DFT results

crystal; space group; theory; formation energy [eV per atom]
orthorhombic AgAsCs2Se4; #70; r²SCAN+rVV10; -0.7